Computed values

harmonic phonons in HSE06 (as a correction to r²SCAN's) gives RbAg2CuTe2 in C2/m a minimum Γ-point optical mode frequency with the HSE06 hybrid functional (imaginary modes negative) of 25 cm⁻¹, an ω$_{max}$(Γ) (HSE06, no LO-TO splitting) of 151 cm⁻¹, a wavenumber of the softest cell-doubling phonon with the HSE06 hybrid functional (negative when imaginary) of 13 cm⁻¹, a HSE06 imaginary soft-mode frequency (most negative value, 0 if none) of 0 cm⁻¹, a maximum phonon frequency (HSE06) of 164 cm⁻¹ and an average phonon frequency (HSE06) of 83 cm⁻¹.